First-principles data

At the r2SCAN+SOC level, the neutral Sn self-interstitial in Au2CuSn3 [P312] (36-atom host supercell, chemical potentials taken from the elemental phases) (remark: doubtful: it includes the strain energy of another functional's geometry) shows a defect formation energy of 1.3 eV.
At the WC level, a neutral Sb-on-Ga antisite defect (site 4 of 4) in In4Ga4As3Sb5 [P1] (32-atom host supercell, chemical potentials taken from the elemental phases) (remark: doubtful: it includes the strain energy of another functional's geometry) shows a defect formation energy of 1.6 eV.
At the r²SCAN level, a neutral Ga-on-Y antisite in SrYZn2Ga2 [P-3m1] (24-atom cell, from the pure elements) shows a defect formation energy of 2.8 eV.
According to PBEsol, a neutral vacancy on the Fr sublattice in FrRb2Au3 [P4/mmm] (24-atom host supercell, chemical potentials taken from the elemental phases) has a defect formation energy of 2.4 eV.
According to PBEsol, a neutral Au-on-Sc antisite defect (site 3 of 3) in Sc5Co2Au [Fmmm] (32-atom host supercell, chemical potentials taken from the elemental phases) has a defect formation energy of -0.2 eV.
At the PBEsol level, a neutral Au vacancy (11-fold site) in Au4AgCu2 [Pbam] (28-atom cell, from the pure elements) shows a defect formation energy of 1.2 eV.
According to vdW-DF-cx, a neutral vacancy on the W sublattice (site 2 of 3) in NbW3S3Se5 [Cm] (24-atom host supercell, chemical potentials taken from the elemental phases) (remark: doubtful: it includes the strain energy of another functional's geometry) has a defect formation energy of 3.8 eV.
According to PBEsol, a neutral vacancy on the N sublattice (site 2 of 4) in ordered In0.75Al0.25N [Pc] (32-atom host supercell, chemical potentials taken from the elemental phases) has a defect formation energy of 1.9 eV.
According to OFR2, a neutral vacancy on the Au sublattice in LaIrAuAl5 [Imm2] (32-atom host supercell, chemical potentials taken from the elemental phases) (remark: doubtful: it includes the strain energy of another functional's geometry) has a defect formation energy of 2.1 eV.
According to N12, the neutral P self-interstitial in Ta2Nb6AsP7 [Amm2] (32-atom host supercell, chemical potentials taken from the elemental phases) (remark: doubtful) has a defect formation energy of 2.4 eV.
According to optB88-vdW, a neutral vacancy on the Sb sublattice (5-fold site) in Sr2YRh4Sb3 [P-4m2] (30-atom host supercell, chemical potentials taken from the elemental phases) (remark: doubtful: it includes the strain energy of another functional's geometry) has a defect formation energy of 3.1 eV.
According to HSE06, a neutral Ga-on-Al antisite defect (site 2 of 2) in GaAl2B3N6 [Pm] (24-atom host supercell, chemical potentials taken from the elemental phases) has a defect formation energy of 2.0 eV.
According to r2SCAN+rVV10, a neutral vacancy on the Ga sublattice (site 4 of 5) in a sheet of InGa5TeSe5 (36-atom host supercell, chemical potentials taken from the elemental phases) has a defect formation energy of 3.3 eV.
According to r²SCAN, a neutral Ni-on-Nb antisite defect in NbNi5 [F-43m] (niobium-rich, 24 atoms/cell) has a defect formation energy of 3.3 eV.
At the vdW-DF-cx level, a neutral vacancy on the C sublattice (site 3 of 3) in monoclinic V6C5 [C2/m] (carbon-rich, 33 atoms/cell) (remark: doubtful: it includes the strain energy of another functional's geometry) shows a defect formation energy of 1.6 eV.
According to HSE06, a neutral Zn vacancy (site 2 of 3) in Zn6S2Se3Te [P-4m2] (24-atom cell, from the pure elements) (remark: doubtful: it includes the strain energy of another functional's geometry) has a defect formation energy of 2.4 eV.